{"compound": "bare (110)-oriented molybdenum surface", "system": "Cr atom (bonded to 6 C) of intact adsorbed Cr(CO)6, adsorbate coverage of 0.89 per nm²", "method": "RPBE ΔSCF on r2SCAN+rVV10 geometries", "remark": "its lab check passed, but had no case like this; its calibration, in a metal, may not carry over; less sure for a transition metal in a compound", "Cr 2p3/2 binding energy (referenced to the Fermi level, calibrated to one measured line) [eV]": 574.40}